Calculated properties

| Crystal | Space group | Case | Method | Calculated band-gap energy [eV] | experiment |
|---|---|---|---|---|---|
| perovskite SrTaNO2 | I4/mcm, No. 140 | +4.5% (100) biaxial strain | HSE06+D3(BJ) | 1.8 | unstrained SrTaNO2 (I4/mcm): band gap 2.1 eV |
| HfZrO4 | Pc, No. 7 | - | HSE06@PBE | 6.0 | - |
| SnGe6Si | P3m1, No. 156 | uniaxially strained by +3% along [0001], zero transverse strain | LDA | 0.0 | - |
| ScInN2 | P4/mmm | -2% uniaxial strain along [110] | GW (G0W0 from PBE) | 1.2 | - |
| Rb2PdBr4 | P4/mmm | - | HSE06@PBE | 2.7 | - |
| Sn2HgSeTe2 | P-3m1, No. 164 | (0001) in-plane biaxial strain of -1.5%, no out-of-plane cell relaxation | revPBE | 0.0 | - |
| Gd3AlC | Pm-3m, No. 221 | +1% (001) biaxial strain | LDA | 0.0 | - |
| K2PbGeO4 | C2, No. 5 | - | LDA | 2.7 | - |